Simulation summary

an isolated pair of neutral Os and Pt atoms, lowest electronic state found, relative to the separate atoms; scalar-relativistic PBE0 (remark: not checked against measurements); E_int at R = 0.45 Å: 7769.3 eV; E_int at R = 0.5 Å: 5427.1 eV; E_int at R = 0.6 Å: 2765.8 eV; E_int at R = 0.7 Å: 1523.2 eV; E_int at R = 0.8 Å: 874.1 eV; E_int at R = 0.9 Å: 515.3 eV